First-principles data

SiC (space group P63/mmc) / DFT-PBEsol / ρ_calc: 3.966 g/cm^3 / average nearest-neighbor distance: 2.032 angstrom / lattice constant a: 2.859 angstrom / cell parameter along the c axis: 4.743 angstrom / minimum pair distance r_min around Si sites: 2.032 angstrom; vs expt.: SiC (phase not stated): density 3200 kg/m³, or 3.2 g/cm³ (filament)
HgSiO3 (space group C2/m), at 4 GPa / MACE-MPA-0 (machine-learned potential) / mean atomic volume: 11.6 Å3/atom
SnGe3Se4, atomically thin sheet / DFT-PBE / calculated band gap E_g: 1.09 eV
Ga6Al2TeSe7 (space group P3m1), at 4 GPa / HSE06@PBE / calculated band gap E_g: 0.83 eV